Ba2CoB2O6 in R-3m, +3.6% biaxial strain in (0001), no Poisson relaxation / DFT (LDA) / net magnetization: 0.27 μB/atom